Calculated properties

With r²SCAN, we obtain for tetragonal Bi2NiCoZr2 in P-4m2 a density of 9.952 g/cm³, a mean distance to the nearest neighbour of 2.671 Å, a mean distance from Ni to its 8 nearest neighbours of 2.699 Å and a mean distance from Co to its 8 nearest neighbours of 2.680 Å. Calculations on hexagonal CuMgP in P63mc with r²SCAN yield a volume of 14.8 Å³ per atom. Calculations on the (11-20) surface of W4C3 in R-3m (6.0 Å film) with r²SCAN yield a mean distance to the nearest neighbour of 2.054 Å, a distance between the film's outermost nuclei of 4.849 Å and a shortest distance between two atoms of 2.002 Å. With GGA-PBEsol, we obtain for Co3Al4 in C2/m a volume of 12.6 Å³ per atom. With GGA-PBEsol, we obtain for monoclinic NbRbKBr2I4 in C2 a density of states within about 0.4 eV of the Fermi level of 0.733 states/eV per atom and an energy of mixing from Rb2NbBr2I4 and K2NbBr2I4 in the C2/m structure of 0.714 meV/atom. Calculations on a calcium atom occupying a lanthanum lattice site (13-fold site) in orthorhombic AgRhLa2Mg4 in Amm2 (site fraction 1/8) with GGA-PBEsol yield a substitution energy of 0.03 eV. Calculations on a germanium atom occupying a gallium lattice site (site 3 of 4) in monoclinic Al3Ga4N5P2 in Cm (site fraction 1/8) with r²SCAN yield a substitution energy of 2.28 eV. Calculations on a sulfur atom occupying an oxygen lattice site (site 1 of 4) in monoclinic Zn2Si3O8 in C2/m (site fraction 1/24) with HISS yield a theoretical widest gap near the Fermi level of 5.734 eV and a theoretical gap between filled and empty levels of 5.734 eV. With LDA, we obtain for CaZn2GaSi in I-4m2 (remark: doubtful: it includes the strain energy of another functional's geometry) an energy of formation of -0.30 eV per atom. Calculations on Sr8S2Te5Se in Immm with MACE-MPA-0+D3(BJ) (machine-learned potential) yield a bulk modulus of 40 GPa. Calculations on Ag2GeO3 in Cmc21 with MACE-MPA-0 (machine-learned potential) yield a lowest optical phonon at the zone centre (negative if imaginary) of 20.37 cm⁻¹. Calculations on the (001) surface of Ca3RhCu in Pmmn (19.4 Å film) with GAM yield a work function of 3.10 eV. With r2SCAN+SOC, we obtain for orthorhombic NbW2TiO8 in Cmm2 a density of states within about 0.4 eV of the Fermi level of 0.316 states/eV per atom. With r²SCAN, we obtain for the (100) surface of Zr4IrGa in I422 (16.5 Å film) a density of states within about 0.2 eV of the Fermi level of 0.940 states/eV per atom. With r²SCAN, we obtain for a neutral Al-on-Ti antisite in Ti2Al5 in I4/mmm (35-atom cell, Ti-rich) a defect formation energy of -0.29 eV. Calculations on a gallium atom occupying a boron lattice site (4-fold site) in monoclinic VB3 in C2/m (site fraction 1/18) with GAM yield a density of states within about 0.4 eV of the Fermi level of 0.219 states/eV per atom. Calculations on a neutral iridium vacancy in tetragonal CoIrScB2 in I-4m2 (25-site supercell) with GGA-PBEsol (remark: doubtful: the average over energy may be far from the value at the Fermi level itself, and can even change the other way) yield a density of states within about 0.4 eV of the Fermi level of 0.531 states/eV per atom. Calculations on monoclinic Ti2HfS3Se3 in Cm with BEEF-vdW yield an energy of formation of -1.30 eV per atom. Calculations on the (100) tetragonal IrNb8 surface in I4/mmm (19.4-Å-thick slab) with MS1 yield a density of states within about 0.2 eV of the Fermi level of 0.919 states/eV per atom. Calculations on a rhodium atom occupying a tin lattice site in atokite (SnPd3) (site fraction 1/8) with r²SCAN yield a lattice constant a of 3.993 Å, a mean distance from the doped site to its 12 nearest neighbours of 2.808 Å and a change in volume per atom of -1.127 %. Calculations on a neutral molybdenum-on-tungsten antisite defect (site 3 of 3) in tetragonal Mo4W5Ta in P4/mmm (40-atom cell, μi = μi(pure element)) with GGA-PBEsol yield a defect formation energy of 0.03 eV. With LAK, we obtain for the (010) monoclinic Mg3S2Se surface in Cc (12.2-Å-thick slab) a theoretical smallest direct gap of 3.815 eV. With GGA-PBEsol, we obtain for the (11-20) surface of CoNi2Cu in R-3m (3.7 Å film) a surface energy of 2.56 J/m². Calculations on a neutral Y vacancy in a sheet of YHSe2 (32-atom cell) with GGA-PBEsol (remark: doubtful) yield an electron affinity of 4.77 eV. With PBEsol+DMFT, we obtain for tetragonal PdTi in P4/mmm a largest lasting moment of a d shell in the paramagnet of 0.333 μB, a largest instantaneous moment of a d shell of 1.682 μB and a mass enhancement of the quasiparticles of 1.313. With GGA-PBEsol, we obtain for a neutral Ga-on-Mg antisite (12-fold site) in Mg4CuGa in C2/c (24-atom cell, from the pure elements) a defect formation energy of -0.20 eV. Calculations on the (010) monoclinic NiRhY3 surface in P21/m (3.9-Å-thick slab) with LDA yield a density of states within about 0.2 eV of the Fermi level of 0.673 states/eV per atom. Calculations on BaPdZnSb2 in P4/nmm with r²SCAN (remark: doubtful: it includes the strain energy of another functional's geometry) yield an energy of formation of -0.76 eV per atom. Calculations on the (10-10) hexagonal Ti2Ge surface in P-62m (6.0-Å-thick slab) with r2SCAN+SOC yield a density of states within about 0.2 eV of the Fermi level of 1.549 states/eV per atom. Calculations on a neutral copper interstitial in monoclinic magnesium oxalate in P21/c (28-atom cell, μi = μi(pure element)) with MACE-MPA-0 (machine-learned potential) yield a defect formation energy of 2.94 eV. With r2SCAN+SOC, we obtain for Pd substituting for Au in MgAuCu2 in I4/mmm (11.1% Pd) a density of states within about 0.4 eV of the Fermi level of 0.286 states/eV per atom. Calculations on tetragonal Pb2BeMgP4 in I-4 with GGA-PBEsol yield a bulk modulus of 61 GPa.